{"formula": "cubic niobium nitride (100)/hexagonal boron nitride (0001) junction", "xc": "r2SCAN+rVV10", "remark": "this method failed a lab check: work of separation", "work of separation [J/m²]": 0.493}
{"formula": "gold (110) deposited on BaCu2S2 (101)", "xc": "r2SCAN+rVV10 with HSE06 band edges", "remark": "this method failed a lab check: a barrier's change between two metals on one substrate", "electron barrier [eV]": 1.39, "hole barrier [eV]": 0.638}
{"formula": "CdPSe3/WSeTe heterobilayer", "xc": "r2SCAN+rVV10", "binding energy [meV/Å²]": 15.1, "spacing [Å]": 3.76, "interface dipole [eV]": -0.000678}
{"formula": "yttrium fluorosulfide (10-10)/cubic lead titanate (110) junction", "xc": "r2SCAN+rVV10", "shortest distance across [Å]": 1.96, "interface dipole [eV]": 2.24}
{"formula": "ruthenium (0001) deposited on Ba3P2O8 (0001)", "xc": "r2SCAN+rVV10 with HSE06 band edges", "remark": "this method failed a lab check: a barrier's change between two metals on one substrate", "electron barrier [eV]": 2.87, "hole barrier [eV]": 4.19}
{"formula": "lanthanum monotelluride (100)/lead chloride (100) junction", "xc": "r2SCAN+rVV10", "remark": "this method failed a lab check: work of separation", "work of separation [J/m²]": 0.812}
{"formula": "wurtzite CdTe", "sg": "P63mc", "xc": "r2SCAN+rVV10", "bulk modulus [GPa]": 42, "observed": "CdTe (zincblende, F-43m): bulk modulus = 42 GPa"}
{"formula": "barium peroxide (001)/cadmium oxide (100) interface", "xc": "r2SCAN+rVV10 with HSE06 band edges", "valence offset (film less substrate) [eV]": -0.199, "conduction offset (film less substrate) [eV]": 2.78}
{"formula": "SSc2Te", "sg": "No. 160", "xc": "r2SCAN", "density [g/cm³]": 4.91, "energy above competing phases [meV/atom]": 41, "cohesive energy [eV/atom]": 5.04, "states at Fermi level [per eV per atom]": 0.12}
{"formula": "tin (101)/titanium trialuminide (001) junction, lattice match 4", "xc": "r2SCAN+rVV10", "work of separation [J/m²]": 2.36, "shortest distance across [Å]": 2.75, "contact potential [eV]": -0.167}
{"formula": "calcium iodide/germanium monohydride heterobilayer", "xc": "HSE06 with r2SCAN's spin-orbit shift", "theoretical lower sheet's gap [eV]": 1.95, "theoretical upper sheet's gap [eV]": 4.65}
{"formula": "lanthanum indate (100)/gallium arsenide (110) interface", "xc": "r2SCAN+rVV10 with HSE06 band edges", "valence offset (film less substrate) [eV]": -2.82, "conduction offset (film less substrate) [eV]": 0.222}